| Compound | System | Theory | Remark | Transition-state energy relative to the separated reactants [eV] | Barrier height measured from the adsorbed state [eV] | ΔE$_{rxn}$ (separated reactants → adsorbed products) [eV] | ΔE$_{rxn}$ (separated reactants → separated products) [eV] |
|---|---|---|---|---|---|---|---|
| bare Mo(110) | reaction [C6H5N]H* + TaCl5 → [C6H5N]TaCl4* + HCl at a full inhibitor layer of aniline (bound by aniline → C6H6N* + ½ H2; 2.6 per nm²), 1.54 nm² cell | rev-vdW-DF2//r2SCAN+rVV10 | not checked against measurements | 0.26 | 1.13 | -0.30 | 0.21 |